According to r2SCAN-D4/SMD//B3LYP-D4, aqueous-phase scission of the indium–arsenic bond in In(OH)2(H2O)-AsH2 (a molecular model for InAs) by HF (with 6 more explicit water molecules and 1 mol dm⁻³ etchant, entering group attaches to the metal first, not the most favourable route found) (remark: this method missed its lab check; rough, as a constrained structure stands in for a saddle; the metal has fewer neighbors than in many solids, so may react far more easily than its film; the metal may hold too few waters; ωB97M-V's barriers on metals are below measured ones) has a Gibbs free energy barrier at 25 °C (largest rise from the reactants or any preceding minimum) of 80.4 kJ mol⁻¹.